La2Rh5GaB2 (P4/mbm) by r2SCAN => reflectance at a wavelength of 450 nm 43 %, reflectance at a wavelength of 550 nm 45 %, reflectance at a wavelength of 633 nm 45 %, reflectance at a wavelength of 650 nm 45 %
tetragonal Ac2MgGa7 (P-4m2, No. 115) by r2SCAN => reflectance at a wavelength of 450 nm 63 %, reflectance at a wavelength of 550 nm 61 %, reflectance at a wavelength of 633 nm 61 %, reflectance at a wavelength of 650 nm 62 %
tetragonal Rh2TaIn (P4/mmm, No. 123) by r2SCAN => reflectance at a wavelength of 450 nm 49 %, reflectance at a wavelength of 550 nm 57 %, reflectance at a wavelength of 633 nm 57 %, reflectance at a wavelength of 650 nm 58 %
Ca2Sc2Si2O (I4/mmm) by r2SCAN => reflectance at a wavelength of 450 nm 45 %, reflectance at a wavelength of 550 nm 36 %, reflectance at a wavelength of 633 nm 39 %, reflectance at a wavelength of 650 nm 40 %
hexagonal Mg2Rh (P-62m, No. 189) by r2SCAN => reflectance at a wavelength of 450 nm 55 %, reflectance at a wavelength of 550 nm 56 %, reflectance at a wavelength of 633 nm 58 %, reflectance at a wavelength of 650 nm 58 %
orthorhombic Co2Al (Cmcm, No. 63) by r2SCAN => reflectance at a wavelength of 450 nm 46 %, reflectance at a wavelength of 550 nm 50 %, reflectance at a wavelength of 633 nm 54 %, reflectance at a wavelength of 650 nm 55 %
tetragonal Ti8FeAg3 (P4/mmm, No. 123) by r2SCAN => reflectance at a wavelength of 450 nm 58 %, reflectance at a wavelength of 550 nm 60 %, reflectance at a wavelength of 633 nm 61 %, reflectance at a wavelength of 650 nm 61 %
Cr23C6-type Sc2Ni21B6 by r2SCAN => reflectance at a wavelength of 450 nm 49 %, reflectance at a wavelength of 550 nm 53 %, reflectance at a wavelength of 633 nm 56 %, reflectance at a wavelength of 650 nm 56 %
monoclinic ScTe2 (C2/m, No. 12) by r2SCAN+rVV10 => reflectance at a wavelength of 450 nm 47 %, reflectance at a wavelength of 550 nm 44 %, reflectance at a wavelength of 633 nm 44 %, reflectance at a wavelength of 650 nm 44 %
tetragonal Ni2IrSb (P4/mmm, No. 123) by r2SCAN => reflectance at a wavelength of 450 nm 57 %, reflectance at a wavelength of 550 nm 63 %, reflectance at a wavelength of 633 nm 62 %, reflectance at a wavelength of 650 nm 62 %
monoclinic Sr3Pt2Si4 (C2/m, No. 12) by r2SCAN => reflectance at a wavelength of 450 nm 36 %, reflectance at a wavelength of 550 nm 47 %, reflectance at a wavelength of 633 nm 45 %, reflectance at a wavelength of 650 nm 44 %
Fe2WSi (P4/mmm) by r2SCAN => reflectance at a wavelength of 450 nm 51 %, reflectance at a wavelength of 550 nm 54 %, reflectance at a wavelength of 633 nm 54 %, reflectance at a wavelength of 650 nm 53 %
monoclinic Sc6AlP2Se3 (C2/m, No. 12) by r2SCAN => reflectance at a wavelength of 450 nm 31 %, reflectance at a wavelength of 550 nm 34 %, reflectance at a wavelength of 633 nm 40 %, reflectance at a wavelength of 650 nm 41 %
hexagonal Ti5SiSb3 (P6_3/mcm, No. 193) by r2SCAN => reflectance at a wavelength of 450 nm 45 %, reflectance at a wavelength of 550 nm 47 %, reflectance at a wavelength of 633 nm 48 %, reflectance at a wavelength of 650 nm 49 %
Mg4Au2In (R-3m) by r2SCAN => reflectance at a wavelength of 450 nm 79 %, reflectance at a wavelength of 550 nm 78 %, reflectance at a wavelength of 633 nm 74 %, reflectance at a wavelength of 650 nm 72 %
Ba4PdAu (P4/mmm) by r2SCAN => reflectance at a wavelength of 450 nm 18 %, reflectance at a wavelength of 550 nm 40 %, reflectance at a wavelength of 633 nm 60 %, reflectance at a wavelength of 650 nm 63 %
orthorhombic Ag3Te2 (Ibam, No. 72) by r2SCAN => reflectance at a wavelength of 450 nm 38 %, reflectance at a wavelength of 550 nm 30 %, reflectance at a wavelength of 633 nm 21 %, reflectance at a wavelength of 650 nm 19 %
orthorhombic ScNi6Zn6 (Immm, No. 71) by r2SCAN => reflectance at a wavelength of 450 nm 54 %, reflectance at a wavelength of 550 nm 59 %, reflectance at a wavelength of 633 nm 66 %, reflectance at a wavelength of 650 nm 67 %
hexagonal Ta2VB6 (P6/mmm, No. 191) by r2SCAN => reflectance at a wavelength of 450 nm 50 %, reflectance at a wavelength of 550 nm 58 %, reflectance at a wavelength of 633 nm 63 %, reflectance at a wavelength of 650 nm 63 %
Sr2Y4Sb3N2 (I4/mmm) by r2SCAN+rVV10 => reflectance at a wavelength of 450 nm 33 %, reflectance at a wavelength of 550 nm 29 %, reflectance at a wavelength of 633 nm 30 %, reflectance at a wavelength of 650 nm 31 %
orthorhombic Sc3WB7 (Cmcm, No. 63) by r2SCAN => reflectance at a wavelength of 450 nm 43 %, reflectance at a wavelength of 550 nm 43 %, reflectance at a wavelength of 633 nm 45 %, reflectance at a wavelength of 650 nm 45 %
NaCl-type zinc(II) selenide by r2SCAN => reflectance at a wavelength of 450 nm 39 %, reflectance at a wavelength of 550 nm 35 %, reflectance at a wavelength of 633 nm 31 %, reflectance at a wavelength of 650 nm 30 %
tetragonal Nb2RhCu (P4/mmm, No. 123) by r2SCAN => reflectance at a wavelength of 450 nm 51 %, reflectance at a wavelength of 550 nm 65 %, reflectance at a wavelength of 633 nm 73 %, reflectance at a wavelength of 650 nm 73 %
tetragonal CaY3Pt4 (I4/mmm, No. 139) by r2SCAN => reflectance at a wavelength of 450 nm 38 %, reflectance at a wavelength of 550 nm 54 %, reflectance at a wavelength of 633 nm 60 %, reflectance at a wavelength of 650 nm 60 %